DFT results

TaRhPt2 [Amm2] by r²SCAN -> atomic volume 15.2 Å³/atom
CePa2Pu3N6 [C2/m] by r²SCAN -> atomic volume 15.5 Å³/atom
Ta2VRu [Fm-3m] by r²SCAN -> atomic volume 15.6 Å³/atom
NiRu3Sb8 [P2/m] by r²SCAN -> atomic volume 21.4 Å³/atom
C8H18Cd2Cl4N2O6 [P21/c] by r²SCAN+rVV10 -> atomic volume 10.4 Å³/atom
Rb3Ce2PuTe6 [C2/m] by r²SCAN+rVV10 -> atomic volume 39.4 Å³/atom
Co(SO4)2 [C2/m] by r²SCAN+U+rVV10 -> atomic volume 12.2 Å³/atom
WMn4Al [F-43m] by r²SCAN -> atomic volume 12.7 Å³/atom
FrCrF5 [Pnma] by r²SCAN+U -> atomic volume 17.8 Å³/atom
CaAu2Ge [Pnma] by r²SCAN -> atomic volume 20.2 Å³/atom
BaMg3Ag [P63/mmc] by r²SCAN -> atomic volume 28.3 Å³/atom
Mg2Au8Zn [Immm] by r²SCAN -> atomic volume 17.5 Å³/atom